Computed values

We ran r²SCAN+U+rVV10 on NiPdI4 [C2/m] and found that its nearest neighbours (Pd–I) is 2.64 Å and its nearest neighbours (Ni–I) is 2.71 Å.
We ran r²SCAN+rVV10 with HSE06 band edges on Cc Cu2SnS3(010) on Fm-3m PbSe(110) (remark: this method missed its lab check) and found that its conduction offset (film less substrate) is 0.00 eV.
We ran r²SCAN on SrZrSi2O7 [C2] and found that its rms displacement at 298 K (Sr, a) is 0.090 Å, its rms displacement at 298 K (Sr, b) is 0.072 Å, its rms displacement at 298 K (Sr, c) is 0.129 Å, its rms displacement at 298 K (Zr, a) is 0.059 Å, its rms displacement at 298 K (Zr, b) is 0.060 Å and its rms displacement at 298 K (Zr, c) is 0.062 Å.
When SrAu4 [C2/m] is calculated with r²SCAN, the field gradient Vzz (Au) is -15.9 ×10²¹ V/m² and the field gradient's asymmetry (Au) is 0.52.
We ran G₀W₀@HSE06 on Cu2ZnSnS4 [I-4] (on the r2SCAN structure) and found that its theoretical band gap is 1.61 eV.
We ran HSE on a Cu-for-Ga substitution (Cu(Ga)) in a-Ga–O (40 at.% Ga and 60 at.% O) (remark: this method failed its lab check; a learned potential made the glass; often metastable) and found that its standard deviation over sites of the transition level above valence band (-1/-2) is 0.37 eV.
We ran r²SCAN on Y3NiIr [C2/m] and found that its field gradient Vzz (Ir) is 18.4 ×10²¹ V/m² and its field gradient's asymmetry (Ir) is 0.48.
When TlRaIO6 [P312] is calculated with r²SCAN, the rms displacement at 298 K (Tl, c) is 0.126 Å, the rms displacement at 298 K (Tl, perpendicular to c) is 0.085 Å, the rms displacement at 298 K (Ra, c) is 0.086 Å, the rms displacement at 298 K (Ra, perpendicular to c) is 0.111 Å, the rms displacement at 298 K (I, c) is 0.102 Å and the rms displacement at 298 K (I, perpendicular to c) is 0.079 Å.
We ran r²SCAN+rVV10 on TeS [P1] (evaluated at temperature T = 300 K) and found that its median speed (heat carriers) is 1.7 km/s.
We ran r²SCAN+U shifted to the HSE06 gap on LaCe2O4Br [P2/m] and found that its refractive index at 589 nm (along b) is 2.06, its refractive index at 589 nm (at 34° from a) is 2.09 and its refractive index at 589 nm (at 32° from c) is 2.15.
We ran r²SCAN+SOC on electrons in CaSb2Te4 [R-3m] (remark: The undoped crystal's own electrons and holes change the coefficient by 10 μV/K or more up to 10¹⁸ per cm³ at 600 K and up to 10¹⁹ at 900 K, and the second set's often at heavier doping and lower temperature too. Those values hang on the gap, and on giving electrons and holes the same relaxation time. r2SCAN usually makes a gap too narrow. HSE06 gives these bands a gap of 0.53 eV) and found that its highest power factor over relaxation time (with a coefficient of at least 100 microvolt per K, 600 K) is 7.6 ×10¹⁰ W/(m K² s) and its highest power factor over relaxation time (with a coefficient of at least 100 microvolt per K, 900 K) is 21 ×10¹⁰ W/(m K² s).
When Ba3ScHf2O9 [P-3m1] is calculated with r²SCAN, the Curie temperature is 72 K, the spin wave stiffness is 612 meV Å² and the exchange stiffness is 1.1 pJ/m.
We ran r²SCAN on BaSr2In [P4mm] and found that its quadrupole coupling size (In) is 137 MHz and its highest NQR line (In) is 22.8 MHz.
We ran r²SCAN on SrAu2ZnIn [I-4m2] and found that its field gradient Vzz (Au) is -15.4 ×10²¹ V/m² and its field gradient's asymmetry (Au) is 0.69.
We ran r²SCAN+SOC on holes in CdS [R3m] and found that its highest power factor over relaxation time (300 K) is 10 ×10¹⁰ W/(m K² s) and its highest power factor over relaxation time (600 K) is 29 ×10¹⁰ W/(m K² s).
We ran r²SCAN+rVV10 and r²SCAN on Y3In3HfSe8 [R-3m] and found that its electron polaron mass is 0.79 m_e.